Simulation summary

We ran PBEsol+D3(BJ) on Cu2SiS2Se (space group Imm2) (remark: doubtful: it includes the strain energy of another functional's geometry) and found that its E_f is -0.4 eV/atom.

We ran HSE on the Sc4Pd2Al (0001) surface (space group R-3m) (thickness t = 7.3 Å) and found that its work function is 2.7 eV.

We ran r²SCAN on K3Ba6Bi2SbO3 (space group C2/m) and found that its E_f is -1.7 eV/atom.

When the V2Mo13 (110) surface (space group P-1) (thickness t = 8.3 Å) is calculated with GGA-PBEsol, the calculated E_gap is 0.0 eV.

We ran r²SCAN+D3(BJ)+SOC on the MgYCu2 (110) surface (space group Fm-3m) (thickness t = 9.3 Å) and found that its γ_surf is 1.4 J/m2.

When B3N2P (space group I-4m2) is calculated with PET-OMAD-S (machine-learned potential), the elastic modulus C44 is 281.2 GPa, the Hill-averaged Poisson ratio is 0.155, the calculated Vickers hardness (empirical relation) is 35.18 GPa, the polycrystalline longitudinal sound velocity is 13.07 km/s, the transverse wave speed cT in a polycrystalline solid is 8.349 km/s and the Debye temperature from elastic constants is 1391 K.

When the (110) surface of Pb3Sn2S3Se2 (space group I4mm) (11.8 Å film) is calculated with GAM, the ionization potential (IP) is 4.2 eV.

We ran r²SCAN on TiSbSe (space group Immm) and found that its density of states within about 0.4 eV of the Fermi energy is 0.288 states/eV per atom.

We ran HSE06+D3(BJ) on As substituting for Se in NbSn3S7Se (space group P3m1) (1 in 4) and found that its density of states within about 0.4 eV of the Fermi energy is 0.136 states/eV per atom.

We ran GGA-PBEsol on Lu_{La} (12-fold site) in La4O (space group R-3m) (substitution level 1/28) and found that its density of states within about 0.4 eV of the Fermi energy is 1.065 states/eV per atom.

When the TaPt2 (001) surface (space group Pnma) (thickness t = 12.8 Å) is calculated with HSE, the density of states within about 0.2 eV of the Fermi energy is 0.365 states/eV per atom.

We ran GGA-PBEsol on N_{O} (2-fold site) in α-uranium trioxide (space group P-3m1) (substitution level 1/27) and found that its cell spin magnetic moment is 1 Bohr magnetons and its maximum local spin moment is 0.500 Bohr magnetons.

When the RbCrI3 (100) surface (space group C2/m) (thickness t = 13.6 Å) is calculated with HSE12 (remark: doubtful: the cell's symmetry or starting geometry may have kept it from a lower structure), the ionization potential (IP) is 4.8 eV.

We ran PET-MAD-S 1.6 (machine-learned potential) on MgSnP (space group R-3m) and found that its shear modulus (VRH average) is 26.57 GPa, its E_VRH is 68.21 GPa, its elastic modulus C11 is 91.85 GPa, its elastic modulus C12 is 41.30 GPa, its elastic modulus C13 is 19.71 GPa and its elastic modulus C33 is 128.3 GPa.

When the Cd2GeSe4 (101) surface (space group I-42m) (thickness t = 10.5 Å) is calculated with r²SCAN+rVV10, the CBM depth below vacuum is 4.1 eV.

We ran GGA-PBEsol on Cd substituting for In (site 2 of 3) in Ag2In5 (space group I4/mmm) (1 in 25) and found that its density of states within about 0.4 eV of the Fermi energy is 0.399 states/eV per atom.

When Nb3Mo13 (space group Pm-3m) is calculated with DFT-LDA, the density of states within about 0.4 eV of the Fermi energy is 0.526 states/eV per atom.

When Co3RuAg6Cu6 (space group Pm) is calculated with MACE-MPA-0 (machine-learned potential), the bulk modulus B is 119 GPa.

We ran GGA-PBEsol on ordered MnAlSi0.75Ge0.25 (space group I4mm) and found that its E_f is -0.3 eV/atom.

When neutral V_{Ag} in CaLa2Ag6 (space group P6/mmm) (27-atom cell, chemical potentials of the pure elements) is calculated with optB88-vdW (remark: doubtful: it includes the strain energy of another functional's geometry), the defect formation enthalpy ΔHf is 0.8 eV.

When Ta2NbW4 (space group Cm) is calculated with GGA-PBEsol, the density of states within about 0.4 eV of the Fermi energy is 0.642 states/eV per atom.

When the (010) surface of La2NiAu2 (space group C2/m) (6.0 Å film) is calculated with GGA-PBEsol, the work function is 3.3 eV.

When La2RuNi3Si4 (space group P-4m2) is calculated with r²SCAN, the density of states within about 0.4 eV of the Fermi energy is 0.456 states/eV per atom.

We ran GGA-PBEsol on Ti_{V} in Hf2VIn (space group P4/mmm) (substitution level 1/8) and found that its density of states within about 0.4 eV of the Fermi energy is 1.131 states/eV per atom.

When neutral Nb_{Mo} in Nb2MoSi2 (space group P4/mbm) (30-atom cell, chemical potentials of the pure elements) is calculated with r²SCAN+SOC (remark: doubtful: it includes the strain energy of another functional's geometry), the defect formation enthalpy ΔHf is -0.5 eV.

When the AuSn3Sb (010) surface (space group P2_1/c) (thickness t = 4.5 Å) is calculated with rev-vdW-DF2, the work function is 4.4 eV.

We ran GGA-PBEsol on the double perovskite MgLa2ZrO6 (010) surface (thickness t = 11.5 Å) and found that its ionization potential (IP) is 5.6 eV.

When Y2Ga2ICl7 (space group P1) is calculated with optB86b-vdW (remark: doubtful: it includes the strain energy of another functional's geometry), the E_mix (ref. YGaI4 and YGaCl4, both C2/m) is 8.328 meV atom⁻¹.

When a neutral F interstitial in InGa5N5Sb (space group P3m1) (36-atom cell, from the pure elements) is calculated with SevenNet-l3i5 (machine-learned potential) (remark: doubtful: it relaxed to a cell whose proportions differ from the given one's by over 8%), the defect formation enthalpy ΔHf is -3.4 eV.

We ran GAM on neutral V_{Ti} (site 2 of 2) in ordered Hf0.2Ti0.8C (space group R-3m) (40-atom cell, chemical potentials of the pure elements) (remark: doubtful: it includes the strain energy of another functional's geometry) and found that its defect formation enthalpy ΔHf is 8.2 eV.

We ran PBEsol+DMFT on manganese selenide (space group P4/nmm) and found that its largest persistent d-electron local moment in the paramagnet is 4.744 Bohr magnetons and its maximum instantaneous local moment of a d shell is 4.771 Bohr magnetons.

When a (10-10) thin film of Zr3Ir2PdAl3 (around 12 Å in thickness, indices relative to the ordered structure's axes, outermost Zr exchanged for Hf) is calculated with r²SCAN, the work function is 4.2 eV.